Computed values

r2SCAN+rVV10 predicts that tetragonal CeZnSbO (P4/nmm) has a ρ_calc of 6.92 g/cm^3, a formation energy with respect to competing phases of -32 meV per atom, a cohesive energy of the solid of 4.80 eV/atom and an electronic density of states at the Fermi level N(E_F) of 0.06 per eV per atom. r2SCAN meta-GGA gives rhombohedral HfZr4N5 (R-3m) a ρ_calc of 8.39 g/cm^3, a formation energy with respect to competing phases of 138 meV per atom, a cohesive energy of the solid of 7.13 eV/atom and an electronic density of states at the Fermi level N(E_F) of 0.23 per eV per atom.